Within r2SCAN, an extra Li atom in low-density amorphous SiO₂ (q = +1 e, averaged over the simulation cells) (remark: the glass is a bond-switching model) is found to have a Bader charge on the lithium (Li) atom at the migration transition state of 0.93 e, a total magnetisation at the diffusion saddle point of 0 μB, a minimum Li–neighbour separation at the saddle point of the migration path of 1.99 Å and a strain energy of the amorphous host at the migration saddle point of 0.64 eV.
Within scalar-relativistic Hartree-Fock, a free pair of neutral boron and neon atoms (lowest state found, referenced to the free atoms) (remark: not checked against measurements) is found to have an interatomic potential energy U(r) at r = 1.2 Å of 5.089 eV, an interatomic potential energy U(r) at r = 1.3 Å of 3.818 eV, an interatomic potential energy U(r) at r = 1.4 Å of 2.967 eV, an interatomic potential energy U(r) at r = 1.5 Å of 2.341 eV, an interatomic potential energy U(r) at r = 1.6 Å of 1.849 eV and an interatomic potential energy U(r) at r = 1.8 Å of 1.122 eV.
Within ωB97M-V//ωB97X-D3(BJ), the gas-phase dissociation BCl2(SMe)⁺ → BCl(SMe) + Cl⁺ (remark: not checked against measurements) is found to have an energy change on dissociation at 0 K of 8.57 eV.
Within r²SCAN+rVV10, Si(110), with one H on each top Si atom, after adsorbing 4.8 H per nm² (1.25 nm² cell) (remark: a rebuilt layer, which a real surface needn't reach; this method missed its lab check on level shifts) is found to have a vacuum-level shift ΔE_vac from the unmodified surface, with the slab-interior potential as reference of 0.06 eV.
Within RPBE, hexagonal gallium nitride in P6₃mc, No. 186 (hexagonal wurtzite, shear plane (112̄2), shear direction [1̄1̄23], cell otherwise free to deform) (remark: the same calculation in r2SCAN missed its lab check) is found to have an ideal shear strength τ_max (first peak of true stress vs. strain) of 18.8 GPa.
Within transition-state theory on r²SCAN+rVV10, the reaction O-H* + MoO2Cl2 → O-MoO2Cl* + HCl at a full inhibitor layer of hexanethiol (bound by HexSH + OH* → C6H13S* + H2O; 4.5 per nm²) on amorphous Al₂O₃ with 7.2×10¹⁴ OH/cm² (1.11 nm² supercell, gas pressure 10 Pa) (remark: not checked against measurements; one patch of a glass that a learned potential made; the slab has a lower form; with estimated vibrations) is found to have a log₁₀ of the Arrhenius prefactor for the surface reaction starting from the adsorbed state, in s⁻¹, at 400 °C of 13.2 and a log10 of the forward rate constant from the adsorbed state (s⁻¹) at 400 °C of 1.7.
Within HISS, an O vacancy near the interface of La-doped HfO2/SiO2 on Si(001) (1.8 Å into the amorphous HfO2 from interface 2, the first interface of SiO2 with HfO2, total charge +1, reaction: H in the O vacancy → the vacancy + H on a nearby anion) (remark: one path at one site in one model; the products have a lower arrangement; not checked against measurements) is found to have an activation energy of the reverse reaction of 0.74 eV and a reaction energy (negative = exothermic) of 2.59 eV.
Within PBEsol, the band of the C-H stretch of CH3 bonded to N (the 2nd highest in wavenumber of 3 such; 2 modes per cell) at the reacting site after the step N-H* + Hf(NEtMe)4 → N-Hf(NEtMe)3* + HNEtMe on AlN(101̄0) passivated with one NH₂ group on every outermost Al and one H atom on every outermost N (cell area 0.9 nm²) (remark: the product may have lower forms) is found to have an average interatomic distance in the bonds that stretch of 1.112 Å.
the gas-phase dissociative electron attachment e⁻ + NiHBr → NiBr⁻ + H was studied in B2GP-PLYP-D3(BJ)//ωB97X-D3(BJ) (remark: not checked against measurements; a ground state's spin is unsure; an electronic state is unsure), where its 0 K thermochemical threshold energy equals 1.16 eV.
The reaction Mo(CO)6 → Mo(CO)5* + CO on Si₀.₅Ge₀.₅(100)-(2×1) slab with one H adsorbed on each atom of the surface dimers (1.22 nm² supercell) was studied in optB88-vdW//r²SCAN+rVV10 (remark: r2SCAN+rVV10 missed its lab check on barriers; one random arrangement of the alloy), where its surface reaction barrier starting from the adsorbed state equals 1.32 eV and its ΔE_TS (vs. separated reactants) equals 0.78 eV.
A Si atom (bonded to 1 O at 1.68 Å and 3 Si at 2.33 to 2.40 Å; 2.0 Å into the Si from the interface) in a stack of SiO2 on Si(001) under 1.5% biaxial tension was studied in HSE06 (remark: one small model of the interface), where its ground-state Si partial charge from intrinsic atomic orbitals equals 0.47 e.
Nickel on the gallium site (Ni_Ga) in β-gallium(III) oxide in C2/m, No. 12 (charge 0, spin 1/2, on the Ga site with 6 O at a mean 2.00 Å, about C1 symmetry, nucleus: Ni with 6 O at 1.89 to 2.12 Å, part of the defect and with the most spin) was studied in PBEsol on HSE06 geometries, where its integrated spin magnetization in the atom's Voronoi volume equals 0.733 electrons.
Within r²SCAN+rVV10, the etch step *NbCl2 + *Cl → NbCl3(g) (the Nb is an adatom, and takes Cl from the terrace) on Nb(110) with a terrace Cl density of 0.8 per nm² (1.23 nm² surface cell) (remark: not checked against measurements; the open-shell product is less sure) is found to have a ΔE_rxn (to separated products) of 6.06 eV, a desorption energy (E_des) of the gas-phase product of 5.46 eV and a product desorption energy from the most stable adsorption geometry found of 5.66 eV.
The reaction Ni(CO)* + 2 Cl* → NiCl2(CO)(g) at the added Ni atom (originally bonded to 4 Cl) on NiCl2(10-14) with one added NiCl2 unit (1.44 nm² cell) was studied in RPBE//r²SCAN+rVV10 (remark: not checked against measurements; another spin state is close in energy; its electronic state is in doubt), where its desorption energy of the volatile etch product equals 0.27 eV.
Within HSE06//r²SCAN+rVV10, the reaction HF(g) → HF(surface, split or whole) on rearranged amorphous SiO₂ with free OH groups after adsorption of 2.8 HF/nm² (1.45 nm² surface cell) (remark: not checked against measurements; a rebuilt layer, which a real surface needn't reach; its edge-sharing tetrahedra may be unusually reactive; one patch of a glass that a learned potential made) is found to have an integral reaction energy at this coverage, averaged from zero coverage of -1.57 eV and a coverage-averaged reaction energy, 1.4 nm⁻² → this coverage of -1.24 eV.
Chromium on the molybdenum site (Cr_Mo) in 2H-molybdenum disulphide (best-case growth conditions for incorporation, μ_Cr = -2.66 eV and μ_Mo = -2.97 eV with the elemental standard states as zero) was studied in r²SCAN+rVV10 with HSE06 band edges (remark: the defect may not keep this charge in a larger cell; not checked against measurements), where its ΔE_f(q = -2) with the Fermi energy at the VBM equals 3.76 eV.
Within r2SCAN, a Zn atom (bonded to 5 O; 3.85 Å from the defect) at an O vacancy (charge +2; the missing O was bonded to 3 In and 2 Zn; nearest metals In at 2.5 Å, In at 2.5 Å, Zn at 2.5 Å, In at 2.6 Å and Zn at 2.7 Å) in amorphous ternary oxide containing indium and zinc in a mole ratio of 1 to 5 (remark: such values missed their lab check; a learned potential made the glass) is found to have a ⁶⁷Zn NMR quadrupolar coupling parameter C_Q of 28.1 MHz and a η (EFG) of 0.71.
the decomposition of surface-bound CH₃CHO to surface-bound CH₃CO and hydrogen adatom on Ru(101̄5) was studied in rev-vdW-DF2, where its stretched C-H bond length in the TS geometry (bond breaking) equals 1.53 Å, its TS imaginary mode frequency with a frozen slab (absolute value) equals 550 cm-1, its q_Bader(ads) at the TS equals -0.40 e and its zero-point energy contribution to the forward activation barrier equals -0.10 eV.
Within ωB97X-D3(BJ), gaseous WBr4 (name: tungsten tetrabromide) is found to have a stockholder (Hirshfeld) charge on W of 0.36 e, a charge on each bromine atom by Hirshfeld partitioning of -0.09 e, an integrated spin density on the W atom (Hirshfeld partitioning) of 1.49 and a Hirshfeld spin population per Br atom of 0.13.
An O atom (neighbours Ga at 1.82 Å (which has 3 O), Ga at 1.91 Å (5 O), Zn at 1.94 Å (4 O); 3.12 Å from the defect) at an O vacancy (charge +1; the missing O was bonded to 1 In, 1 Ga and 1 Zn; nearest metals Ga at 1.9 Å, Zn at 2.3 Å, In at 2.5 Å, Ga at 3.2 Å and Zn at 3.2 Å) in amorphous In-Ga-Zn oxide (In:Ga:Zn = 1:2:1) was studied in r2SCAN (remark: a learned potential made the glass; this form is never the stable one in HSE06), where its integrated s spin density within the atom's PAW sphere equals 0.007 electrons and its atomic p spin population (PAW sphere) equals 0.039 electrons.
O replacing N in the TiN(111)/m-HfO₂(001)/TiN(111) MIM stack (distance 0.8 Å to the electrode's outermost atomic plane, interface 1, bonds to 6 Ti, 6.3×10¹³ cm⁻²) was studied in r2SCAN (remark: one site in one model; the defect moves or rebonds away from this site), where its O–Ti bond length, the shortest bond of the O atom equals 1.91 Å and its Bader charge of the O atom equals -1.37 e.
Within PBEsol + Boltzmann transport with a constant relaxation time, alpha-strontium disilicide (geometry optimized at the r²SCAN level) (remark: the same calculation in r2SCAN missed its lab check on Hall coefficients for a constant mean free path; it has a gap, or nearly one, in some functional, so may be no metal) is found to have an ordinary Hall effect (OHE) coefficient at 295 K (weak field, negative for electrons) of 93.7 ×10⁻¹⁰ m³/C.
Within HSE06 ΔSCF on r²SCAN+rVV10 geometries, a surface O atom (bonded to 3 Hf; 2.5 Å below the surface's top heavy atom; one of 3 alike) of bare, unpassivated (1̄11) surface of the monoclinic polymorph of HfO₂ (remark: its lab check passed, but had no case like this) is found to have an E_B(O 1s) (E_vac = 0, calibrated to one experimental line) of 535.25 eV and a binding energy offset of the oxygen 1s photoemission peak from the substrate's own peak of -0.24 eV.
Within PBEsol on rescaled r²SCAN geometries, the V_Ti–H complex in cubic RuTi in Pm3̄m, No. 221 (H with 2 Ru and 2 Ti neighbors) (remark: not checked against measurements; it has a very soft mode at the vacancy, so its vibrations are rough) is found to have a trapping energy of interstitial hydrogen at the vacancy (positive if trapping is favourable, including r2SCAN zero-point energy) of 1.00 eV.